Calculated properties

According to rev-vdW-DF2, CH2C(C)CH2 on Al-terminated θ-CuAl2(001) (remark: the surface itself rearranges) has a nearest surface Al distance from adsorbate C of 1.95 Å, a longest C-C bond length in the adsorbate of 1.48 Å and a max. C-H bond length (adsorbate) of 1.10 Å.